{"formula": "reaction Ru(cymene)(chd)* → Ru(cyclo[CH2CHCHCHCHCH])(cymene)* + H* on Ru(10-15) precovered with 5.9 NH per nm²", "case": "1.69 nm² cell, chd: 1,3-cyclohexadiene, cymene: p-cymene", "xc": "harmonic transition-state theory on RPBE//rev-vdW-DF2", "remark": "the layer rearranges into a higher form than its reference, and a lower one may exist; an adsorbate's ring lies on the surface, and has nearly left its metal; an adsorbed state may be short-lived; the search may have missed a lower arrangement of the layer; may be too fast, as any rise to the separated fragments isn't counted; the reactant is unbound in this method, so this means little", "log₁₀ of the forward rate constant kf (s⁻¹) at 200 °C": 10.4, "log₁₀ of the forward rate constant kf (s⁻¹) at 300 °C": 10.9, "log₁₀ of the forward rate constant kf (s⁻¹) at 400 °C": 11.3}
{"formula": "the reaction Al(CH3)2Cl* → Al(CH3)2* + Cl* on Al/Ir-terminated IrAl(110) precovered with 3.9 Al per nm²", "case": "1.02 nm² cell", "xc": "harmonic transition-state theory on RPBE//rev-vdW-DF2", "remark": "it may split as it lands; may be too fast, as any rise to the separated fragments isn't counted", "log₁₀ of the forward rate constant kf (s⁻¹) at 200 °C": 10.4, "log₁₀ of the forward rate constant kf (s⁻¹) at 300 °C": 10.9, "log₁₀ of the forward rate constant kf (s⁻¹) at 400 °C": 11.3}
{"formula": "the reaction AlH3(N(CH3)3)* → AlH3* + N(CH3)3* on Rh(111) precovered with 9.9 F per nm²", "case": "1.01 nm² cell", "xc": "harmonic transition-state theory on r²SCAN+rVV10//rev-vdW-DF2", "remark": "the same calculation in rev-vdW-DF2 missed its lab check on clean surfaces' barriers; an adsorbed state may be short-lived; it may split as it lands; the energy of spin polarization is rev-vdW-DF2's; the slab's lower magnetic state isn't used; may be too fast, as any rise to the separated fragments isn't counted", "log₁₀ of the forward rate constant kf (s⁻¹) at 200 °C": -12.2, "log₁₀ of the forward rate constant kf (s⁻¹) at 300 °C": -7.6, "log₁₀ of the forward rate constant kf (s⁻¹) at 400 °C": -4.4}
{"formula": "reaction Co(acac)2* → Co(CH3C(O)CC(CH3)O)(acac)* + H* on Co/Si-terminated CoSi2(110)", "case": "acac: acetylacetonate", "xc": "harmonic transition-state theory on RPBE//rev-vdW-DF2", "log₁₀ of the forward rate constant kf (s⁻¹) at 200 °C": 1.7, "log₁₀ of the forward rate constant kf (s⁻¹) at 300 °C": 3.8, "log₁₀ of the forward rate constant kf (s⁻¹) at 400 °C": 5.4, "log10 of the backward rate constant in site⁻¹ s⁻¹ at 300 °C and unit coverages": 4.8, "log10 of the reaction probability per gas-surface collision at 300 °C": -15.7}
{"formula": "dissociation of adsorbed H2 into 2 adsorbed H on Al/Ni-terminated NiAl(110) precovered with N(CH3)2 at 4.3 per nm²", "case": "0.94 nm² of surface per periodic cell", "xc": "harmonic transition-state theory on RPBE//rev-vdW-DF2", "remark": "the barrier may be far too high, as the path may not begin at the reactant's lowest pose", "log₁₀ of the forward rate constant kf (s⁻¹) at 200 °C": 4.2, "log₁₀ of the forward rate constant kf (s⁻¹) at 300 °C": 5.2, "log₁₀ of the forward rate constant kf (s⁻¹) at 400 °C": 5.9, "log10 of the backward rate constant in site⁻¹ s⁻¹ at 300 °C and unit coverages": 3.5}
{"formula": "reaction Ir(C2H4)2(Cp)* → Ir(C2H4)2* + (Cp)* on Ir(111) precovered with 1.9 (Cp) per nm²", "case": "1.61 nm² of surface per periodic cell", "xc": "harmonic transition-state theory on r²SCAN+rVV10//rev-vdW-DF2", "remark": "the same calculation in rev-vdW-DF2 missed its lab check on clean surfaces' barriers; the layer has a lower arrangement that the search missed; the path may rise further; only an estimate, as no saddle converged; may be too fast, as any rise to the separated fragments isn't counted", "log₁₀ of the forward rate constant kf (s⁻¹) at 200 °C": 1.8, "log₁₀ of the forward rate constant kf (s⁻¹) at 300 °C": 3.6, "log₁₀ of the forward rate constant kf (s⁻¹) at 400 °C": 4.9}
{"formula": "MoO2Br2(ads) → MoO2Br(ads) + Br(ads) on Mo(321) at a CO precoverage of 7.2 nm⁻²", "case": "1.11 nm² of surface per periodic cell", "xc": "harmonic transition-state theory on optB88-vdW//rev-vdW-DF2", "remark": "the same calculation in rev-vdW-DF2 missed its lab check on clean surfaces' barriers; the layer rearranges into a higher form than its reference, and a lower one may exist; it may split as it lands; the saddle has no imaginary mode on a rigid slab; may be too fast, as any rise to the separated fragments isn't counted", "log₁₀ of the forward rate constant kf (s⁻¹) at 200 °C": 6.6, "log₁₀ of the forward rate constant kf (s⁻¹) at 300 °C": 7.6, "log₁₀ of the forward rate constant kf (s⁻¹) at 400 °C": 8.4}
{"formula": "dissociation of adsorbed CoO(Me-amd) into adsorbed CoO and adsorbed Me-amd on Co(0001)", "case": "Me-amd: N,N'-dimethylacetamidinate", "xc": "harmonic transition-state theory on r²SCAN+rVV10//rev-vdW-DF2", "remark": "the same calculation in rev-vdW-DF2 missed its lab check on barriers; the saddle has no imaginary mode on a rigid slab", "log₁₀ of the forward rate constant kf (s⁻¹) at 200 °C": 2.9, "log₁₀ of the forward rate constant kf (s⁻¹) at 300 °C": 4.5, "log₁₀ of the forward rate constant kf (s⁻¹) at 400 °C": 5.7, "log10 of the backward rate constant in site⁻¹ s⁻¹ at 300 °C and unit coverages": 6.6}
{"formula": "the reaction CH3CCH2* → CH3CCH* + H* on Al-terminated Ni2Al3(10-11)", "xc": "harmonic transition-state theory on rev-vdW-DF2", "remark": "this method missed its lab check on barriers", "log₁₀ of the forward rate constant kf (s⁻¹) at 200 °C": 8.3, "log₁₀ of the forward rate constant kf (s⁻¹) at 300 °C": 9.1, "log₁₀ of the forward rate constant kf (s⁻¹) at 400 °C": 9.8, "log10 of the backward rate constant in site⁻¹ s⁻¹ at 300 °C and unit coverages": 4.8}
{"formula": "Si3H8* → SiH3SiHSiH3* + H* on Cl-precovered, Si-terminated tetragonal MoSi2(112) (8.1 Cl/nm²)", "case": "1.24 nm² of surface per periodic cell", "xc": "harmonic transition-state theory on optB88-vdW//rev-vdW-DF2", "remark": "the same calculation in rev-vdW-DF2 missed its lab check on clean surfaces' barriers; the surface itself rearranges; the layer has a lower arrangement that the search missed; the layer rearranges into a higher form than its reference, and a lower one may exist; may include a further rebuilding of the surface", "log₁₀ of the forward rate constant kf (s⁻¹) at 200 °C": -8.9, "log₁₀ of the forward rate constant kf (s⁻¹) at 300 °C": -5.3, "log₁₀ of the forward rate constant kf (s⁻¹) at 400 °C": -2.7}
{"formula": "surface reaction Ta(CH3)3Cl2(a) → Ta(CH3)3Cl(a) + Cl(a) on the Al termination of Al3Ta(110) in the presence of 17.2 preadsorbed Al atoms per nm²", "case": "1.4 nm² of surface per periodic cell", "xc": "harmonic transition-state theory on RPBE//rev-vdW-DF2", "remark": "may be too fast, as any rise to the separated fragments isn't counted; the reactant is unbound in this method, so this means little", "log₁₀ of the forward rate constant kf (s⁻¹) at 200 °C": 5.3, "log₁₀ of the forward rate constant kf (s⁻¹) at 300 °C": 6.6, "log₁₀ of the forward rate constant kf (s⁻¹) at 400 °C": 7.4}
{"formula": "the reaction RuH2(PF3)4* → RuH2(PF3)3* + PF3* on Al-terminated RuAl(100) precovered with 1.9 CH3CH(CH2)CH3 per nm²", "case": "1.61 nm² cell", "xc": "harmonic transition-state theory on rev-vdW-DF2", "remark": "this method missed its lab check on clean surfaces' barriers; an adsorbed state may be short-lived; may be too fast, as any rise to the separated fragments isn't counted; further bonds break past the saddle", "log₁₀ of the forward rate constant kf (s⁻¹) at 200 °C": 7.9, "log₁₀ of the forward rate constant kf (s⁻¹) at 300 °C": 8.9, "log₁₀ of the forward rate constant kf (s⁻¹) at 400 °C": 9.6}